When a surface W atom (bonded to 10 W, and to 2 Cl of the adsorbate; 0.1 Å above the adsorbate-free surface's top heavy atom) beside the adsorbed product of the step MoCl3* → MoCl2* + Cl* (earlier: MoCl5 dissociates at its bond to Cl, then the fragment gives Cl to the face) on bare W(110) slab (at a coverage of 0.88/nm²) is calculated with r²SCAN ΔSCF on r²SCAN+rVV10 geometries (remark: its lab check passed, but had no case like this; one Cl had left the Mo atom beforehand, which the equation doesn't show; the product may have lower forms), the W 4f7/2 XPS peak position on a Fermi-referenced binding-energy scale calibrated with one measured line is 31.48 eV, the EB(W 4f7/2) − EB(substrate W 4f7/2) is 0.09 eV, the ΔBE_initial(W 4f7/2) vs. substrate peak is 0.34 eV and the relaxation contribution to the W 4f7/2 chemical shift with respect to the substrate peak is -0.25 eV.